Q: What does r2SCAN+rVV10 give for CaTl2 in P63/mmc?
A: The highest plasma frequency of any direction is 2.94 eV and the difference between the highest and the lowest plasma frequency is 0.51 eV.

Q: What does r2SCAN+rVV10 give for Lu5Pd2Bi in I4/mcm, No. 140?
A: The highest plasma frequency of any direction is 2.32 eV and the difference between the highest and the lowest plasma frequency is 0.25 eV.

Q: What does r2SCAN+rVV10 give for α-ThSi2-type LaGe2 in I41/amd?
A: The highest plasma frequency of any direction is 4.88 eV and the ratio of the middle to the lowest plasma frequency is 1.0.

Task: estimate the r2SCAN+rVV10 result for CaPdH2 in P4/mmm, No. 123.
Answer: highest plasma frequency of any direction 6.53 eV and difference between the highest and the lowest plasma frequency 1.75 eV

Q: What does r2SCAN+rVV10 give for PtRhTe2 in R3m, No. 160?
A: The highest plasma frequency of any direction is 6.65 eV and the mean plasma frequency within the layers is 6.65 eV.

Q: What does r2SCAN+rVV10 give for Li5Al6H4 in R-3m, No. 166?
A: The highest plasma frequency of any direction is 7.07 eV and the difference between the highest and the lowest plasma frequency is 6.54 eV.

Task: estimate the r2SCAN+rVV10 result for ScTa2C2N in P4/nmm, No. 129.
Answer: highest plasma frequency of any direction 6.68 eV and difference between the highest and the lowest plasma frequency 1.42 eV

Q: What does r2SCAN+rVV10 give for Sr2NiCu3Ga2 in R3m?
A: The highest plasma frequency of any direction is 6.57 eV and the difference between the highest and the lowest plasma frequency is 4.51 eV.

Q: What does r2SCAN+rVV10 give for IrPtBe3 in I4mm, No. 107?
A: The highest plasma frequency of any direction is 6.08 eV and the difference between the highest and the lowest plasma frequency is 2.34 eV.

Task: estimate the r2SCAN+rVV10 result for Ca2Au2SiAs in P-6m2, No. 187.
Answer: highest plasma frequency of any direction 4.89 eV and difference between the highest and the lowest plasma frequency 3.41 eV

Task: estimate the r2SCAN+rVV10 result for KCo2As2 in I4/mmm, No. 139.
Answer: highest plasma frequency of any direction 3.75 eV and difference between the highest and the lowest plasma frequency 2.22 eV

Q: What does r2SCAN+rVV10 give for Mg2Rh in I4/mmm?
A: The highest plasma frequency of any direction is 6.47 eV and the difference between the highest and the lowest plasma frequency is 1.39 eV.